DFT results

PBEsol predicts that La2Pd2Sn (P4/mbm) (on the lattice of U2Pd2Sn) has a mean distance to the nearest neighbour of 2.788 Å and a mean distance from the La site to its 6 nearest neighbours of 2.923 Å.
HSE06 gives AlNi5 (P4/mmm) (remark: doubtful: the cell isn't fully relaxed) a net moment of 0.51 μB/atom.